Computed values

trirutile O6Ta2V / LDA (remark: not the ground state; doubtful: it includes the strain energy of another functional's geometry) / formation energy -2.97 eV/atom
orthorhombic scandium indium gallium nitride (Sc2InGaN4) (Ima2, no. 46), at 5 GPa / PET-MAD-S 1.6+D3(BJ) (machine-learned potential) / volume 13.4 Å³/atom
orthorhombic cadmium tin copper selenide (Cd2SnCuSe4) (Imm2, no. 44) / r2SCAN+rVV10 / volume 24.5 Å³/atom
orthorhombic CO2 (Pbcn, no. 60) / BEEF-vdW / electron effective mass 0.73 m_e